{"compound": "Fe2CrO5", "space_group": "Cmcm, no. 63", "method": "hybrid DFT (HSE06)", "sizes of the largest moments within atomic spheres (Fe) [μB]": 3.94, "sizes of the largest moments within atomic spheres (Cr) [μB]": 1.64, "sizes of the largest moments within atomic spheres (O) [μB]": 0.19}
{"compound": "Cs2ZnSiS4", "space_group": "Fddd, no. 70", "method": "r2SCAN+rVV10", "energy of formation [eV per atom]": -1.25}
{"compound": "CuCrAsO6", "space_group": "P42nm, no. 102", "method": "r2SCAN+U", "electrons per atom (filled shells, As 4p)": 1.1, "band centre from the valence band top (filled shells, As 4p) [eV]": -6.41, "electrons per atom (filled shells, O 2p)": 4.9, "band centre from the valence band top (filled shells, O 2p) [eV]": -3.58}
{"compound": "NpOCl3", "space_group": "P42/mnm", "method": "r2SCAN+rVV10", "electrons per atom (filled shells, Np 6d)": 1.6, "band centre from the valence band top (filled shells, Np 6d) [eV]": -3.29, "electrons per atom (filled shells, Np 5f)": 3.7, "band centre from the valence band top (filled shells, Np 5f) [eV]": -1.42, "electrons per atom (filled shells, O 2p)": 4.4, "band centre from the valence band top (filled shells, O 2p) [eV]": -3.73}
{"compound": "Ag3Pt3Te8", "space_group": "R-3m", "method": "r2SCAN+rVV10", "interband ε2 (0.5 eV)": 22, "interband ε2 (0.75 eV)": 24, "interband ε2 (1 eV)": 16, "interband ε2 (1.25 eV)": 17, "interband ε2 (1.5 eV)": 15, "interband ε2 (2 eV)": 15}
{"compound": "Ca5Zn2Sn", "space_group": "I4/mcm, no. 140", "method": "DFT (r2SCAN)", "bulk modulus [GPa]": 33}
{"compound": "C16H12CdN2O8", "space_group": "P2/c", "method": "r2SCAN+rVV10", "elastic constant (C44) [GPa]": 4.9, "elastic constant (C55) [GPa]": 9.9, "elastic constant (C66) [GPa]": 14.1, "elastic constant (C15) [GPa]": 2.5, "elastic constant (C25) [GPa]": 0.5, "elastic constant (C35) [GPa]": -2.7}
{"compound": "Ba3Pd4In4", "space_group": "Immm, no. 71", "method": "DFT (r2SCAN)", "states at the Fermi level per eV per atom of its element (Ba 5d)": 0.32, "states at the Fermi level per eV per atom of its element (Pd 4d)": 0.13, "states at the Fermi level per eV per atom of its element (In 5s)": 0.044, "states at the Fermi level per eV per atom of its element (In 5p)": 0.54}